DFT results

Q: What does G0W0@r2SCAN + r2SCAN relaxation energies give for a vanadium interstitial defect in diamond cubic silicon (space group #227) (remark: a lower state may be missing; less sure for a partly filled d or f shell; a charge may not be stable; not converged with the cell's size; not checked against measurements)?
A: The (0/-) thermodynamic transition level above the valence band edge is 1.22 eV.

Task: estimate the LDA on r2SCAN geometries result for [100](001) slip in NiSi$_2$ (nickel disilicide) (space group #225) (between atomic planes 1.39 Å apart, under 2% compressive biaxial strain in the plane) (remark: not checked against measurements).
Answer: γ$_{us}$ (normal and lateral relaxation) 1618 mJ/m²

Task: estimate the r²SCAN result for wurtzite Al$_{0.75}$Sc$_{0.25}$N doped with 16.7% Y on the cation sites ((0001) film at 0% biaxial strain, one quasi-random Al28Sc12Y8N48 cell) (remark: the same calculation in r2SCAN+rVV10 missed its lab check).
Answer: ε$_∞$ perpendicular to c 5.21 and electronic dielectric constant along [0001] 5.40

Q: What does LAK on r2SCAN geometries give for an In atom (bonded to 6 O; 2.89 Å from the defect) at interstitial H (charge -1; as a hydroxyl; nearest metals In at 2.4 Å, In at 2.5 Å, In at 2.6 Å, In at 2.9 Å and In at 3.1 Å) in amorphous In-Ga-Zn-O (In:Ga:Zn = 10:1:1) (remark: such values missed their lab check, which had only other elements; a learned potential made the glass; it may ionize in a larger cell; metals trap two of the electrons, and in HSE06 such forms are almost never as stable as charge +1)?
A: The indium-115 quadrupolar coupling C_Q is 191 MHz.

Q: What does rev-vdW-DF2 give for the band of the bend of CH bonded to two C and Hf (mixed with the C-C stretch of CH bonded to two C and Hf; the highest in wavenumber of 6 such; 2 modes per cell) at the reacting site after the step O-H* + O-Hf(C5H5)(NMe2)2* → (O)2Hf(C5H5)(NMe2)* + HNMe2 (earlier: HfCp(NMe2)3 binds at O-H and loses NMe2 as HNMe2) on amorphous SiO2 with 4.1 OH per nm² (1.5 nm² cell) (remark: such values missed their lab check in r2SCAN+rVV10; one small patch, and a learned potential made the glass; the product may have lower forms)?
A: The intensity-weighted average harmonic wavenumber is 1427 1/cm.

Q: What does CCSD(T) with measured sublimation enthalpies and rev-vdW-DF2's formation energy of the solid give for the reaction MoH2Cp2(g) + 3 SiH2I2(g) → MoSi2(s) + SiI2(g) + 5 C2H2(g) + 4 H2(g) + 4 I(g)?
A: The ΔH(298 K) of reaction is 15.54 eV.

Task: estimate the HSE06-D3//r2SCAN+rVV10 result for (1,5-cyclooctadiene)dimethylplatinum adsorbed on hydroxylated α-Al2O3(0001), with 15.3 bridging OH per nm² (coverage 0.73 per nm², intact) (remark: not checked against measurements).
Answer: adsorption energy E$_{ads}$ (negative = exothermic) -1.03 eV

Q: What does r2SCAN on r2SCAN+rVV10 geometries give for a surface Cu atom (bonded to 9 Cu, and to 2 Si of the adsorbate; 0.1 Å above the adsorbate-free surface's top heavy atom; one of 2 alike) beside intact adsorbed Si3H8 on bare Cu(111) (coverage 1.14 per nm²) (remark: partly dissociated, with a bond stretched by over 18%)?
A: The Bader effective charge of copper in the ground state is -0.14 e, the Bader charge of Cu with the core hole (hole charge included) is 0.42 e and the initial-state ΔBE(Cu 2p3/2) range across like atoms (max − min) is 0.13 eV.

Task: estimate the PBEsol on r2SCAN+rVV10 geometries result for the VN(110)/w-AlN(0001)/VN(110) heterostructure under short-circuit boundary conditions (8 cation planes thick, rock-salt VN strained to fit the film, abrupt single-domain model) (remark: not checked against measurements; the electrode is strained by up to 7.3%; an electrode reconstructed).
Answer: out-of-plane electric field E$_z$ inside the film (negative if antiparallel to P) -2.5 MV/cm

Task: estimate the HSE06 on r2SCAN geometries result for an O atom (bonded to 2 Ga and 1 Zn; 3.70 Å from the defect) at interstitial H (charge +1; as a hydroxyl; nearest metals Ga at 2.4 Å, Ga at 2.5 Å, Zn at 2.7 Å, Ga at 3.0 Å and Ga at 3.1 Å) in amorphous InGaZnO4 (remark: such values missed their lab check; a learned potential made the glass).
Answer: nuclear quadrupole coupling constant C_Q of ¹⁷O 5.67 MHz

Task: estimate the LDA on r2SCAN geometries result for shear displacement of 1/2[1$\bar{1}$0] across the (111) slip plane in InAs (indium arsenide) (space group #216) (in the shuffle set, under 2% tensile biaxial strain in the plane) (remark: not checked against measurements).
Answer: unstable SFE with out-of-plane relaxation only 823 mJ/m²

Task: estimate the transition-state theory on ωB97M-V//r2SCAN+rVV10 result for imidazole adsorbed on amorphous Si$_3$N$_4$ with 4.3×10¹⁴ cm⁻² NH$_2$ and 4.3×10¹⁴ cm⁻² NH (1.16 nm² cell, gas at 10 Pa) (remark: not checked against measurements; one patch of a glass that a learned potential made; the slab has a lower form).
Answer: log10 of the fractional coverage of physisorbed or chemisorbed intact molecules in equilibrium with the gas at 250 °C, not counting reactions -4.6

Q: What does r2SCAN+rVV10 on rev-vdW-DF2 geometries give for an ordered monolayer of the thiol C12H10S (R-SH → RS* + ½ H2, R = biphenyl-4-yl) on pristine TiN(100) (3.2 molecules per nm², 2 per cell) (remark: this kind of calculation missed its lab check; such changes were mostly too negative)?
A: The ΔΦ is 1.04 eV.

Task: estimate the r2SCAN+rVV10 result for one Cl2 molecule on free-standing monolayer h-BN with a ten-atom hole (two fused rings) whose 8 rim atoms each carry one H (the relaxed defect's two sides differ, and one is called the upper, at the transition state for passing through) (remark: the molecule can also react with the sheet).
Answer: Cl-Cl bond length in the molecule 1.972 Å, pore widening, taken as the average in-plane shift of the nearest atoms away from the guest 0.09 Å, max. atomic displacement (sheet) 1.44 Å, deformation energy E$_{def}$ of the sheet 0.21 eV and net magnetic moment 0.00 Bohr magnetons

Task: estimate the rev-vdW-DF2 result for the surface-bound H atom on a slab of IrAl(110) with Al and Ir in the top layer (2.0 H atoms/nm², most stable site).
Answer: vertical offset of H above the highest atoms of the clean substrate 1.44 Å, shortest d(H–Ir) 1.63 Å and AIM atomic charge q_H -0.10 e

Task: estimate the B2GP-PLYP-D3(BJ)//ωB97X-D3(BJ) result for the gas-phase dissociative electron attachment e⁻ + SnH3(tBu) → SnH3 + tBu⁻ (remark: not checked against measurements).
Answer: minimum energy thermochemically required for the reaction at 0 K 2.68 eV

Q: What does r2SCAN+rVV10 give for wurtzite Al$_{0.83}$Sc$_{0.17}$N doped with 4.17% La on the cation sites (stress-free, one quasi-random Al38Sc8La2N48 cell, uniform polarization reversal through the layered hexagonal structure)?
A: The mean distance moved by the anions relative to the cations is 1.154 Å and the effective charge of an anion over its travel is -2.97 e.

Q: What does r2SCAN+rVV10 give for a wurtzite AlN(0001) capacitor with N-terminated WN(0001) electrodes under short-circuit boundary conditions (8 cation planes thick, NiAs-type WN strained to fit the film, abrupt single-domain model, at the interface that the polarization points away from) (remark: not checked against measurements; an electrode reconstructed)?
A: The 2D density of Al(film)···W(electrode) close contacts is 3.4 per nm², the min. contact length (film Al to electrode W) is 3.35 Å and the average Al(film)–W(electrode) contact distance is 3.37 Å.

Q: What does ωB97M-V//ωB97X-D3(BJ) give for an intermediate of the gas-phase ligand exchange RhCl3 + AlI3 → RhCl2I + AlClI2 (singlet, with both the old and the new bonds) (remark: not checked against measurements; a ground state's spin is unsure)?
A: The 298 K enthalpy referenced to the isolated reactants is -225.1 kJ/mol.

Task: estimate the r2SCAN + Boltzmann transport with a constant mean free path result for LaNiSn (space group #62) (r2SCAN structure, axes b < c < a) (remark: this method missed its lab check; the bands' parts of the mean Hall coefficient nearly cancel, so unequal scattering could change even its sign).
Answer: ordinary R$_H$ (B ∥ a, B → 0, 295 K) 4.91 ×10⁻¹⁰ m³/C, ordinary R$_H$ (B ∥ b, B → 0, 295 K) 3.34 ×10⁻¹⁰ m³/C, ordinary weak-field Hall coefficient at 295 K with the field along the c axis (negative for electron-like carriers) 0.508 ×10⁻¹⁰ m³/C and direction-averaged ordinary low-field Hall coefficient R$_H$ at 295 K (negative for electrons) 2.92 ×10⁻¹⁰ m³/C

Q: What does ωB97M-V//ωB97X-D3(BJ) give for the gas-phase dissociative ionization e⁻ + SnMe(OH)3 → Sn(OH)3 + CH3⁺ + 2 e⁻ (remark: not checked against measurements)?
A: The minimum energy thermochemically required for the reaction at 0 K is 12.68 eV.

Task: estimate the rev-vdW-DF2 result for CHCHCO adsorbed on Co(0001) (remark: this method missed its lab check).
Answer: formation energy referenced to gas-phase CH$_4$, H$_2$O and H$_2$ 3.52 eV

Q: What does rev-vdW-DF2//r2SCAN+rVV10 give for the reaction Hacac → acac* + H* (by O-H scission; Hacac = acetylacetone (enol)) on clean W(110) (1.13 nm² cell) (remark: r2SCAN+rVV10 missed its lab check on barriers)?
A: The activation barrier relative to the adsorbed state is 0.87 eV and the apparent activation energy relative to the separated reactants is -1.73 eV.

Q: What does transition-state theory on PBE0-D3(BJ) give for the gas-phase reaction Ti(NEtMe)(OMe)3 → TiH(OMe)3 + MeN=CHMe (remark: not checked against measurements)?
A: The log10 of the high-pressure-limit unimolecular rate constant k∞ in s⁻¹ at 200 °C is -8.0, the log10 of the high-pressure-limit unimolecular rate constant k∞ in s⁻¹ at 300 °C is -4.3 and the log10 of the high-pressure-limit unimolecular rate constant k∞ in s⁻¹ at 400 °C is -1.7.

Task: estimate the HSE06 result for V_O near an interface of HfO$_2$/SiO$_2$/Si(001) (2.1 Å into the amorphous SiO2 from interface 2, the first interface of SiO2 with HfO2, at a site bonded to 2 Si) (remark: one site in one model).
Answer: integrated spin density in charge state 0 0.00 Bohr magnetons and shortest distance between Si atoms on opposite sides of the vacancy, charge state 0 2.38 Å

Task: estimate the harmonic transition-state theory on RPBE//rev-vdW-DF2 result for the dissociation step *RuO(C$_6$H$_6$) → *RuO + *C$_6$H$_6$ on the (10$\bar{1}$1) facet of Ru (remark: close to its periodic image, so may depend on the cell's size).
Answer: log10(k$_f$/s⁻¹) at 200 °C 8.7, log10(k$_f$/s⁻¹) at 300 °C 9.3, log10(k$_f$/s⁻¹) at 400 °C 9.8 and base-10 logarithm of the per-site reverse rate constant in s⁻¹ at 300 °C and unit coverages 7.6

Q: What does scalar-relativistic Hartree-Fock give for an isolated neutral Si–Os atom pair (lowest electronic state found, head-on collision, by centre-of-mass energy) (remark: not checked against measurements)?
A: The distance of closest approach at 1000 eV is 0.568 Å and the distance of closest approach at 3000 eV is 0.398 Å.

Q: What does ωB97M-V//r2SCAN+rVV10 give for MeOH adsorbed on bare β-Ga2O3(010) (coverage 0.73 per nm², intact) (remark: the surface is metastable, as it has a lower form)?
A: The adsorption energy E$_{ads}$ (negative = exothermic) is -1.85 eV.

Task: estimate the B2GP-PLYP-D3(BJ)//ωB97X-D3(BJ) result for ion-pair production in the gas phase (e + SiI$_2$ → SiI⁺ + I⁻ + e) (remark: not checked against measurements).
Answer: minimum energy thermochemically required for the reaction at 0 K 7.08 eV

Task: estimate the HSE06 on r2SCAN geometries result for a Ga atom (neighbours O at 1.81, 1.87 and 1.91 Å; nearest metal Zn at 2.95 Å; 1.91 Å from the defect) with the most spin in its sphere at an O vacancy (charge +1; the missing O was bonded to 1 In, 1 Ga and 1 Zn; nearest metals Ga at 1.9 Å, Zn at 2.4 Å, In at 2.5 Å, Zn at 2.9 Å and In at 3.5 Å) in amorphous In-Ga-Zn-O (In:Ga:Zn = 4:2:3) (remark: a learned potential made the glass; it may ionize in a larger cell; this form is never the stable one in HSE06).
Answer: site-projected s spin magnetisation (PAW sphere) 0.134 electrons, atomic p spin population (PAW sphere) 0.113 electrons and net spin of d character in the atom's projector augmented-wave sphere 0.007 electrons

Task: estimate the ωB97X-D3(BJ) result for gaseous CuHCl (name: chlorohydridocopper).
Answer: Hirshfeld partial charge on copper 0.60 e, Hirshfeld partial charge on hydrogen -0.16 e, Hirshfeld partial charge on chlorine -0.44 e, Hirshfeld spin population on the Cu atom 0.83, Hirshfeld spin population on the H atom 0.16 and Hirshfeld spin population on the Cl atom 0.01

Q: What does DD-PBE0 give for fluorine substituting for oxygen in amorphous indium gallium zinc oxide (In:Ga:Zn = 1:3:2) (mean over sites, Fermi level at the conduction band minimum, against ½F2 and ½O2) (remark: a learned potential made the glass; not checked against measurements)?
A: The formation energy of the defect in the +1 charge state is 0.28 eV.